Calculations on MnThTe₃ (Cmcm) with r²SCAN+rVV10 yield an E_hull of 0.0 meV/atom, an atomization energy per atom of 4.57 eV atom⁻¹, a ρ of 7.57 g/cm³ and a ΔHf (incl. SOC) of -1.093 eV atom⁻¹.